Relaxed structures from a DFT study of the solute Mo on the (111) surface of Ir (Fm-3m); unreconstructed, with the B step (close-packed, with a triangular microfacet), on the vicinal (332) surface with terraces 12.5 Å wide, one Mo per 8.1 Å of step

They can include metastable forms, forms that only their symmetry keeps from distorting, and reference structures, such as a clean host or a free molecule. Many lattices were held, and may come from another functional.

A slab (80 Ir and 1 Mo atoms), relaxed in PBEsol with the first 39 atoms held:
81
Lattice="8.1361 0 0 0 12.7206 0 0 0 24.6" pbc="T T F"
Ir 1.356 8.095 5.485
Ir 4.068 8.095 5.485
Ir 6.78 8.095 5.485
Ir 0 10.408 5.894
Ir 2.712 10.408 5.894
Ir 5.424 10.408 5.894
Ir 1.356 0 6.303
Ir 4.068 0 6.303
Ir 6.78 0 6.303
Ir 0 2.313 6.711
Ir 2.712 2.313 6.711
Ir 5.424 2.313 6.711
Ir 1.356 4.626 7.12
Ir 4.068 4.626 7.12
Ir 6.78 4.626 7.12
Ir 0 6.939 7.529
Ir 2.712 6.939 7.529
Ir 5.424 6.939 7.529
Ir 1.356 9.251 7.938
Ir 4.068 9.251 7.938
Ir 6.78 9.251 7.938
Ir 0 11.564 8.347
Ir 2.712 11.564 8.347
Ir 5.424 11.564 8.347
Ir 1.356 1.156 8.756
Ir 4.068 1.156 8.756
Ir 6.78 1.156 8.756
Ir 0 3.469 9.165
Ir 2.712 3.469 9.165
Ir 5.424 3.469 9.165
Ir 1.356 5.782 9.573
Ir 4.068 5.782 9.573
Ir 6.78 5.782 9.573
Ir 0 8.095 9.982
Ir 2.712 8.095 9.982
Ir 5.424 8.095 9.982
Ir 1.356 10.408 10.391
Ir 4.068 10.408 10.391
Ir 6.78 10.408 10.391
Ir 2.723 0.006 10.762
Ir 5.413 0.006 10.762
Ir 0 12.712 10.785
Ir 1.355 2.31 11.202
Ir 4.068 2.319 11.201
Ir 6.781 2.31 11.202
Ir 0 4.613 11.626
Ir 2.711 4.614 11.622
Ir 5.425 4.614 11.622
Ir 1.354 6.906 12.021
Ir 4.068 6.907 12.031
Ir 6.782 6.906 12.021
Ir 2.713 9.236 12.427
Ir 5.423 9.236 12.427
Ir 0 9.245 12.457
Ir 4.068 11.561 12.811
Ir 1.341 11.536 12.869
Ir 6.795 11.536 12.869
Ir 0 1.126 13.215
Ir 2.717 1.121 13.202
Ir 5.419 1.121 13.202
Ir 1.355 3.443 13.621
Ir 6.781 3.443 13.621
Ir 4.068 3.454 13.619
Ir 2.719 5.807 14.141
Ir 5.417 5.807 14.141
Ir 0 5.833 14.151
Ir 1.362 8.114 14.429
Ir 4.068 8.124 14.435
Ir 6.774 8.114 14.429
Mo 0 10.408 14.824
Ir 2.702 10.392 14.832
Ir 5.434 10.392 14.832
Ir 1.351 0.008 15.231
Ir 6.785 0.008 15.231
Ir 4.068 12.703 15.221
Ir 0 2.267 15.628
Ir 2.718 2.278 15.627
Ir 5.418 2.278 15.627
Ir 1.352 4.498 15.978
Ir 4.068 4.484 15.989
Ir 6.784 4.498 15.978

A slab (80 Ir and 1 Mo atoms), relaxed in PBEsol with the first 39 atoms held:
81
Lattice="8.1361 0 0 0 12.7206 0 0 0 24.6" pbc="T T F"
Ir 1.356 8.095 5.485
Ir 4.068 8.095 5.485
Ir 6.78 8.095 5.485
Ir 0 10.408 5.894
Ir 2.712 10.408 5.894
Ir 5.424 10.408 5.894
Ir 1.356 0 6.303
Ir 4.068 0 6.303
Ir 6.78 0 6.303
Ir 0 2.313 6.711
Ir 2.712 2.313 6.711
Ir 5.424 2.313 6.711
Ir 1.356 4.626 7.12
Ir 4.068 4.626 7.12
Ir 6.78 4.626 7.12
Ir 0 6.939 7.529
Ir 2.712 6.939 7.529
Ir 5.424 6.939 7.529
Ir 1.356 9.251 7.938
Ir 4.068 9.251 7.938
Ir 6.78 9.251 7.938
Ir 0 11.564 8.347
Ir 2.712 11.564 8.347
Ir 5.424 11.564 8.347
Ir 1.356 1.156 8.756
Ir 4.068 1.156 8.756
Ir 6.78 1.156 8.756
Ir 0 3.469 9.165
Ir 2.712 3.469 9.165
Ir 5.424 3.469 9.165
Ir 1.356 5.782 9.573
Ir 4.068 5.782 9.573
Ir 6.78 5.782 9.573
Ir 0 8.095 9.982
Ir 2.712 8.095 9.982
Ir 5.424 8.095 9.982
Ir 1.356 10.408 10.391
Ir 4.068 10.408 10.391
Ir 6.78 10.408 10.391
Ir 0 0 10.779
Ir 2.711 12.718 10.778
Ir 5.425 12.718 10.778
Ir 1.356 2.32 11.206
Ir 4.068 2.318 11.204
Ir 6.781 2.32 11.206
Ir 2.714 4.616 11.629
Ir 5.422 4.616 11.629
Ir 0 4.629 11.653
Ir 1.35 6.903 12.039
Ir 4.068 6.906 12.037
Ir 6.786 6.903 12.039
Ir 0 9.234 12.42
Ir 2.717 9.236 12.418
Ir 5.419 9.236 12.418
Ir 1.354 11.551 12.827
Ir 4.068 11.55 12.817
Ir 6.783 11.551 12.827
Ir 0 1.128 13.21
Ir 2.718 1.112 13.205
Ir 5.418 1.112 13.205
Ir 4.068 3.448 13.624
Ir 1.351 3.46 13.635
Ir 6.785 3.46 13.635
Ir 2.692 5.824 14.144
Ir 5.444 5.824 14.144
Mo 0 5.803 14.18
Ir 1.338 8.12 14.425
Ir 4.068 8.12 14.426
Ir 6.798 8.12 14.425
Ir 0 10.4 14.821
Ir 2.723 10.42 14.829
Ir 5.413 10.42 14.829
Ir 1.353 0.002 15.225
Ir 6.783 0.002 15.225
Ir 4.068 12.699 15.226
Ir 0 2.272 15.63
Ir 2.728 2.264 15.615
Ir 5.408 2.264 15.615
Ir 1.329 4.5 16.003
Ir 4.068 4.5 15.972
Ir 6.807 4.5 16.003

A slab (80 Ir and 1 Mo atoms), relaxed in PBEsol with the first 39 atoms held:
81
Lattice="8.1361 0 0 0 12.7206 0 0 0 24.6" pbc="T T F"
Ir 1.356 8.095 5.485
Ir 4.068 8.095 5.485
Ir 6.78 8.095 5.485
Ir 0 10.408 5.894
Ir 2.712 10.408 5.894
Ir 5.424 10.408 5.894
Ir 1.356 0 6.303
Ir 4.068 0 6.303
Ir 6.78 0 6.303
Ir 0 2.313 6.711
Ir 2.712 2.313 6.711
Ir 5.424 2.313 6.711
Ir 1.356 4.626 7.12
Ir 4.068 4.626 7.12
Ir 6.78 4.626 7.12
Ir 0 6.939 7.529
Ir 2.712 6.939 7.529
Ir 5.424 6.939 7.529
Ir 1.356 9.251 7.938
Ir 4.068 9.251 7.938
Ir 6.78 9.251 7.938
Ir 0 11.564 8.347
Ir 2.712 11.564 8.347
Ir 5.424 11.564 8.347
Ir 1.356 1.156 8.756
Ir 4.068 1.156 8.756
Ir 6.78 1.156 8.756
Ir 0 3.469 9.165
Ir 2.712 3.469 9.165
Ir 5.424 3.469 9.165
Ir 1.356 5.782 9.573
Ir 4.068 5.782 9.573
Ir 6.78 5.782 9.573
Ir 0 8.095 9.982
Ir 2.712 8.095 9.982
Ir 5.424 8.095 9.982
Ir 1.356 10.408 10.391
Ir 4.068 10.408 10.391
Ir 6.78 10.408 10.391
Ir -0.001 12.713 10.78
Ir 2.713 12.713 10.78
Ir 5.424 12.715 10.778
Ir 1.356 2.297 11.171
Ir 4.066 2.316 11.207
Ir 6.782 2.316 11.207
Ir 0.002 4.609 11.625
Ir 2.71 4.609 11.625
Ir 5.424 4.617 11.631
Ir 1.356 6.901 12.036
Ir 4.071 6.912 12.013
Ir 6.777 6.912 12.013
Ir 0 9.234 12.417
Ir 2.712 9.234 12.417
Ir 5.424 9.234 12.421
Ir 1.356 11.561 12.831
Ir 4.064 11.553 12.82
Ir 6.784 11.553 12.82
Ir 0.004 1.134 13.208
Ir 2.708 1.134 13.208
Ir 5.424 1.125 13.213
Ir 4.068 3.451 13.633
Ir 6.78 3.451 13.633
Ir 1.356 3.48 13.672
Ir 5.424 5.843 14.146
Ir 0.014 5.813 14.183
Ir 2.699 5.813 14.183
Ir 1.356 8.121 14.431
Ir 4.069 8.119 14.423
Ir 6.779 8.119 14.423
Ir 0.004 10.404 14.82
Ir 2.708 10.404 14.82
Ir 5.424 10.419 14.826
Ir 1.356 0.011 15.229
Ir 4.082 12.69 15.223
Ir 6.766 12.69 15.223
Ir 0.006 2.294 15.631
Ir 2.706 2.294 15.631
Ir 5.424 2.26 15.634
Mo 1.356 4.495 15.99
Ir 4.079 4.493 15.992
Ir 6.77 4.493 15.992

A slab (81 Ir and 1 Mo atoms), relaxed in PBEsol with the first 39 atoms held:
82
Lattice="8.1361 0 0 0 12.7206 0 0 0 24.6" pbc="T T F"
Ir 1.356 8.095 5.485
Ir 4.068 8.095 5.485
Ir 6.78 8.095 5.485
Ir 0 10.408 5.894
Ir 2.712 10.408 5.894
Ir 5.424 10.408 5.894
Ir 1.356 0 6.303
Ir 4.068 0 6.303
Ir 6.78 0 6.303
Ir 0 2.313 6.711
Ir 2.712 2.313 6.711
Ir 5.424 2.313 6.711
Ir 1.356 4.626 7.12
Ir 4.068 4.626 7.12
Ir 6.78 4.626 7.12
Ir 0 6.939 7.529
Ir 2.712 6.939 7.529
Ir 5.424 6.939 7.529
Ir 1.356 9.251 7.938
Ir 4.068 9.251 7.938
Ir 6.78 9.251 7.938
Ir 0 11.564 8.347
Ir 2.712 11.564 8.347
Ir 5.424 11.564 8.347
Ir 1.356 1.156 8.756
Ir 4.068 1.156 8.756
Ir 6.78 1.156 8.756
Ir 0 3.469 9.165
Ir 2.712 3.469 9.165
Ir 5.424 3.469 9.165
Ir 1.356 5.782 9.573
Ir 4.068 5.782 9.573
Ir 6.78 5.782 9.573
Ir 0 8.095 9.982
Ir 2.712 8.095 9.982
Ir 5.424 8.095 9.982
Ir 1.356 10.408 10.391
Ir 4.068 10.408 10.391
Ir 6.78 10.408 10.391
Ir 2.712 12.709 10.783
Ir 5.427 12.708 10.783
Ir 8.133 12.708 10.783
Ir 1.357 2.301 11.189
Ir 4.067 2.301 11.189
Ir 6.78 2.308 11.198
Ir 2.712 4.593 11.59
Ir 5.428 4.609 11.624
Ir 8.133 4.609 11.624
Ir 1.356 6.911 12.02
Ir 4.068 6.911 12.02
Ir 6.78 6.913 12.02
Ir 0.007 9.23 12.419
Ir 2.712 9.226 12.443
Ir 5.417 9.23 12.419
Ir 1.358 11.548 12.835
Ir 4.066 11.548 12.835
Ir 6.78 11.537 12.834
Ir 0.003 1.127 13.217
Ir 2.712 1.132 13.222
Ir 5.422 1.127 13.217
Ir 1.354 3.44 13.608
Ir 4.07 3.44 13.608
Ir 6.78 3.438 13.622
Ir 2.712 5.783 14.046
Ir 5.45 5.822 14.111
Ir 8.11 5.822 14.111
Ir 6.78 8.128 14.42
Ir 1.361 8.089 14.555
Ir 4.063 8.089 14.555
Ir 0.003 10.403 14.827
Ir 2.712 10.423 14.849
Ir 5.421 10.403 14.827
Ir 1.361 0.021 15.237
Ir 4.063 0.021 15.237
Ir 6.78 12.701 15.233
Ir 2.712 2.334 15.628
Ir 5.439 2.281 15.623
Ir 8.121 2.281 15.623
Ir 6.78 4.512 15.975
Ir 1.343 4.636 16.005
Ir 4.081 4.636 16.005
Mo 2.712 6.744 16.342

A slab (81 Ir and 1 Mo atoms), relaxed in PBEsol with the first 39 atoms held:
82
Lattice="8.1361 0 0 0 12.7206 0 0 0 24.6" pbc="T T F"
Ir 1.356 8.095 5.485
Ir 4.068 8.095 5.485
Ir 6.78 8.095 5.485
Ir 0 10.408 5.894
Ir 2.712 10.408 5.894
Ir 5.424 10.408 5.894
Ir 1.356 0 6.303
Ir 4.068 0 6.303
Ir 6.78 0 6.303
Ir 0 2.313 6.711
Ir 2.712 2.313 6.711
Ir 5.424 2.313 6.711
Ir 1.356 4.626 7.12
Ir 4.068 4.626 7.12
Ir 6.78 4.626 7.12
Ir 0 6.939 7.529
Ir 2.712 6.939 7.529
Ir 5.424 6.939 7.529
Ir 1.356 9.251 7.938
Ir 4.068 9.251 7.938
Ir 6.78 9.251 7.938
Ir 0 11.564 8.347
Ir 2.712 11.564 8.347
Ir 5.424 11.564 8.347
Ir 1.356 1.156 8.756
Ir 4.068 1.156 8.756
Ir 6.78 1.156 8.756
Ir 0 3.469 9.165
Ir 2.712 3.469 9.165
Ir 5.424 3.469 9.165
Ir 1.356 5.782 9.573
Ir 4.068 5.782 9.573
Ir 6.78 5.782 9.573
Ir 0 8.095 9.982
Ir 2.712 8.095 9.982
Ir 5.424 8.095 9.982
Ir 1.356 10.408 10.391
Ir 4.068 10.408 10.391
Ir 6.78 10.408 10.391
Ir 5.424 0.009 10.764
Ir 2.716 12.715 10.787
Ir 8.132 12.715 10.787
Ir 1.356 2.312 11.197
Ir 4.075 2.322 11.198
Ir 6.773 2.322 11.198
Ir 0.001 4.608 11.62
Ir 2.711 4.608 11.62
Ir 5.424 4.608 11.622
Ir 1.356 6.909 12.031
Ir 4.068 6.901 12.025
Ir 6.78 6.901 12.025
Ir 0.006 9.241 12.416
Ir 2.706 9.241 12.416
Ir 5.424 9.238 12.415
Ir 1.356 11.551 12.835
Ir 4.064 11.553 12.825
Ir 6.784 11.553 12.825
Ir 0.003 1.121 13.208
Ir 2.709 1.121 13.208
Ir 5.424 1.114 13.214
Ir 1.356 3.439 13.617
Ir 4.067 3.446 13.622
Ir 6.781 3.446 13.622
Ir 2.717 5.817 14.137
Ir 5.424 5.816 14.13
Ir 8.131 5.817 14.137
Ir 1.356 8.085 14.426
Ir 4.069 8.093 14.421
Ir 6.779 8.093 14.421
Ir 5.424 10.398 14.831
Ir 2.808 10.334 14.903
Ir 8.04 10.334 14.903
Ir 4.091 0.015 15.237
Ir 6.757 0.015 15.237
Ir 1.356 0.09 15.336
Ir 2.725 2.296 15.633
Ir 5.424 2.288 15.627
Ir 8.123 2.296 15.633
Ir 1.356 4.513 15.974
Ir 4.068 4.515 15.982
Ir 6.78 4.515 15.982
Mo 1.356 10.872 16.674

A slab (81 Ir and 1 Mo atoms), relaxed in PBEsol with the first 39 atoms held:
82
Lattice="8.1361 0 0 0 12.7206 0 0 0 24.6" pbc="T T F"
Ir 1.356 8.095 5.485
Ir 4.068 8.095 5.485
Ir 6.78 8.095 5.485
Ir 0 10.408 5.894
Ir 2.712 10.408 5.894
Ir 5.424 10.408 5.894
Ir 1.356 0 6.303
Ir 4.068 0 6.303
Ir 6.78 0 6.303
Ir 0 2.313 6.711
Ir 2.712 2.313 6.711
Ir 5.424 2.313 6.711
Ir 1.356 4.626 7.12
Ir 4.068 4.626 7.12
Ir 6.78 4.626 7.12
Ir 0 6.939 7.529
Ir 2.712 6.939 7.529
Ir 5.424 6.939 7.529
Ir 1.356 9.251 7.938
Ir 4.068 9.251 7.938
Ir 6.78 9.251 7.938
Ir 0 11.564 8.347
Ir 2.712 11.564 8.347
Ir 5.424 11.564 8.347
Ir 1.356 1.156 8.756
Ir 4.068 1.156 8.756
Ir 6.78 1.156 8.756
Ir 0 3.469 9.165
Ir 2.712 3.469 9.165
Ir 5.424 3.469 9.165
Ir 1.356 5.782 9.573
Ir 4.068 5.782 9.573
Ir 6.78 5.782 9.573
Ir 0 8.095 9.982
Ir 2.712 8.095 9.982
Ir 5.424 8.095 9.982
Ir 1.356 10.408 10.391
Ir 4.068 10.408 10.391
Ir 6.78 10.408 10.391
Ir 2.715 0 10.785
Ir 5.421 0 10.785
Ir 0 12.715 10.785
Ir 1.359 2.313 11.202
Ir 4.068 2.341 11.169
Ir 6.777 2.313 11.202
Ir 0 4.611 11.622
Ir 2.709 4.611 11.624
Ir 5.427 4.611 11.624
Ir 1.357 6.904 12.025
Ir 4.068 6.899 12.022
Ir 6.779 6.904 12.025
Ir 0 9.237 12.411
Ir 2.708 9.242 12.419
Ir 5.429 9.242 12.419
Ir 1.34 11.56 12.835
Ir 4.068 11.556 12.831
Ir 6.796 11.56 12.835
Ir 0 1.111 13.213
Ir 2.716 1.125 13.199
Ir 5.42 1.125 13.199
Ir 1.356 3.436 13.62
Ir 4.068 3.446 13.613
Ir 6.78 3.436 13.62
Ir 0 5.817 14.129
Ir 2.718 5.825 14.138
Ir 5.419 5.825 14.138
Ir 1.356 8.109 14.415
Ir 4.068 8.107 14.419
Ir 6.78 8.109 14.415
Ir 2.738 10.383 14.825
Ir 5.398 10.383 14.825
Ir 0 10.275 14.957
Ir 4.068 0.011 15.221
Ir 1.446 0.025 15.378
Ir 6.69 0.025 15.378
Ir 0 2.311 15.632
Ir 2.719 2.292 15.617
Ir 5.417 2.292 15.617
Ir 1.361 4.514 15.975
Ir 4.068 4.52 15.98
Ir 6.776 4.514 15.975
Mo 0 11.642 16.863
